Task: estimate the r2SCAN result for Mg4Zn3O7 in R-3m (-1% biaxial strain in the (0001) plane).
Answer: strain along the (0001) plane normal 0.553 %

Q: What does PBEsol0 give for Al3CrCd2O8 in R-3m, no. 166?
A: The magnetic moment is 0.2 Bohr magnetons per atom.

Q: What does PET-OMAD-S+D3(BJ) (machine-learned potential) give for C6H4BCl3N2Se in C2/m, no. 12 (at 1.5 GPa) (remark: without LO-TO splitting)?
A: The maximum zone-center phonon frequency (no LO-TO splitting) is 3174 1/cm.

Q: What does HSE06 give for Cu2SiSe3 in Cm, no. 8 (Cm order)?
A: The calculated energy gap is 0.0 eV.

Q: What does r²SCAN+D3(BJ) give for lutetium sesquisulfide (Lu2S3) in R-3m, no. 166?
A: The cell volume per atom is 25 Å^3/atom.

Task: estimate the PBEsol result for Al4AgIrSc2 in Amm2, no. 38 (-1% biaxial strain in the (010) plane).
Answer: cell volume per atom 17 Å^3/atom

Q: What does rVV10 give for C12H11Cl3CoN6 in P-1, no. 2 (at 1 GPa)?
A: The maximum local spin moment is 2.337 μ_B.

Task: estimate the HSE06+D3 result for Sb2AsS2 in C2/m (+1.5% biaxial strain in the (100) plane).
Answer: calculated Eg (direct) 0.857 eV, E_strained − E_unstrained 2.522 meV/atom and mean in-plane stress σ∥ (positive = tensile) 1.162 GPa

Q: What does PET-OMat-S (machine-learned potential) give for InV2O6 in C2/m, no. 12?
A: The cell volume per atom is 12 Å^3/atom.

Task: estimate the r2SCAN result for Al2CuInO4 in P-6m2, no. 187 (-1.5% uniaxial strain along [11-20]).
Answer: cell volume per atom 11 Å^3/atom

Q: What does HSE06 give for GaMgSbS in R3m, no. 160?
A: The heat of formation is -0.8 eV/atom.

Q: What does PBEsol give for Cr6Fe7 in R-3m, no. 166 (+1% biaxial strain in the (0001) plane) (remark: doubtful)?
A: The lattice parameter along the a axis is 4.540 angstrom, the c is 23.80 angstrom, the density ρ is 8.242 g/cc, the avg. NN distance rNN is 2.301 angstrom, the d_min(Fe–first shell) is 2.234 angstrom and the longest center-to-vertex distance in the Fe coordination polyhedron is 2.702 angstrom.

Task: estimate the HSE06 result for ZnSc2YN in P4/mmm, no. 123.
Answer: calculated energy gap 0.0 eV

Task: estimate the r²SCAN50 result for Zr3PtS6Se2 in R-3m, no. 166 (+0.8% uniaxial strain along [0001]).
Answer: calculated Eg (direct) 3.498 eV

Q: What does MACE-MPA-0 (machine-learned potential) give for In2Ru8TiSc5 in P2/m, no. 10?
A: The wavenumber of the lowest-lying optical phonon at the Brillouin zone centre (negative if imaginary) is 91.24 1/cm.

Task: estimate the HSE06 result for CGe8Si3 in P3m1 (remark: doubtful: it includes the strain energy of another functional's geometry).
Answer: heat of formation 0.3 eV/atom